DFT results

crystal & case & functional & remark & result \\
\hline
Cl-terminated Si(100)-(2×1), one Cl per dimer atom & etch step (*Si)2(*SiCl)SiCl + HCl(g) → (*Si)2SiCl2 + *SiHCl (HCl breaking the Si-Si dimer bond), surface unit cell of 1.18 nm² & r2SCAN+rVV10 & not checked against measurements & adsorption energy of the unreacted molecule (negative = exothermic) -0.15 eV; E(product) − E(separated reactants) -0.10 eV \\
SiO2(101) (α-cristobalite) with a surface hydroxyl density of 4.9 nm⁻² in the form of single silanols & etch step (*CH2)(*O)2SiF + HCl(g) → (*O)2SiClF + *CH3 (HCl breaking the Si-C back bond; CH2 in place of one of the site's O neighbours), surface unit cell of 1.63 nm² & RPBE//r2SCAN+rVV10 & not checked against measurements & adsorption energy of the unreacted molecule (negative = exothermic) -0.16 eV; E(product) − E(separated reactants) 1.07 eV \\
dimerized Si0.5Ge0.5(100)-(2×1) with all dimer atoms singly capped by hydrogen & etch step (*Si)SiF3 + HF(g) → *SiH + SiF4(g) (HF breaking the last Si-Si back bond; once the site has reacted with 2 HF), Si site with initial bond lengths Si–F 1.58, 1.59, 1.59 Å and Si–Si 2.33 Å, 2.33 Å bond cleaved, 1.22 nm² cell & HSE06-D3(BJ)//r2SCAN+rVV10 with a ωB97M-V cluster correction & not checked against measurements; one random arrangement of the alloy & adsorption energy of the pre-reaction complex (negative if exothermic) -0.22 eV \\